{"compound": "BiAlTe3", "space_group": "P21/m", "method": "DFT (PBEsol)", "shortest distance between two atoms [Å]": 2.548}
{"compound": "La2Ni3Si2", "space_group": "C2/m", "method": "r2SCAN meta-GGA", "shortest distance between two atoms [Å]": 2.287}
{"compound": "Ag9Cu", "space_group": "C2/m", "method": "r2SCAN meta-GGA", "shortest distance between two atoms [Å]": 2.754}
{"compound": "Zn4Ga5Al2", "space_group": "C2/m", "method": "DFT (PBEsol)", "shortest distance between two atoms [Å]": 2.618}
{"compound": "TaNbWMo3", "space_group": "P21/m", "method": "r2SCAN meta-GGA", "shortest distance between two atoms [Å]": 2.699}
{"compound": "Ti4MoBi", "space_group": "C2/m", "method": "r2SCAN meta-GGA", "shortest distance between two atoms [Å]": 2.751}
{"compound": "Ta2Co3Cu3", "space_group": "Cm", "method": "DFT (PBEsol)", "shortest distance between two atoms [Å]": 2.481}
{"compound": "W2Mo8Cr", "space_group": "C2/m", "method": "r2SCAN meta-GGA", "shortest distance between two atoms [Å]": 2.672}
{"compound": "In2S2Se", "space_group": "C2/c", "method": "HSE06 hybrid DFT", "shortest distance between two atoms [Å]": 2.563}
{"compound": "Ge2Si2C", "space_group": "Cm", "method": "r2SCAN meta-GGA", "shortest distance between two atoms [Å]": 1.898}
{"compound": "Zr2N2O", "space_group": "C2/m", "method": "HSE06 hybrid DFT", "shortest distance between two atoms [Å]": 2.063}
{"compound": "Sr2Ir2Sn", "space_group": "C2/c", "method": "r2SCAN meta-GGA", "shortest distance between two atoms [Å]": 2.486}